Computed values

With DFT-HSE06, we obtain for the (001) surface of K2Na3SiP3 in Pnma (ending in Na over P, from the bulk band edges) an ionization potential of 3.55 eV.
Calculations on the (110) surface of cubic ZnTa2N4 in Fd-3m (terminated by a half layer of N over a half layer of Ta, a half layer of N and ZnTaN2, from the bulk band edges) with DFT-r2SCAN yield an ionization potential of 5.47 eV.